Calculated properties

r2SCAN+rVV10 gives HBr-treated amorphous InGaZnO4 (bare before treatment, 0.9 HBr/nm² adsorbed) (1.16 nm² cell) (remark: one patch of a glass that a learned potential made) a mean Bader charge before the modification (surface Zn bonded to 1 Br of the added atoms) of 1.28 e, a mean Bader charge after the modification (surface Zn bonded to 1 Br of the added atoms) of 1.26 e, a mean length of the intact back bonds to O before the modification (surface Zn bonded to 1 Br of the added atoms) of 1.903 Å and a mean length of the intact back bonds to O after the modification (surface Zn bonded to 1 Br of the added atoms) of 1.978 Å.

r2SCAN ΔSCF on r2SCAN+rVV10 geometries predicts that an N atom (bonded to 2 N, and to Al of the surface) of intact adsorbed benzotriazole on Al2O3(0001) (α phase, clean surface) (coverage 0.73 per nm²) (remark: not checked against measurements) has a core-level N 1s binding-energy shift (relative to N bonded to 2 N in gaseous benzotriazole) of 0.16 eV, an initial-state part of the N 1s shift (relative to N bonded to 2 N in gaseous benzotriazole) of 1.18 eV and a final-state (screening) part of the N 1s shift (relative to N bonded to 2 N in gaseous benzotriazole) of -1.02 eV.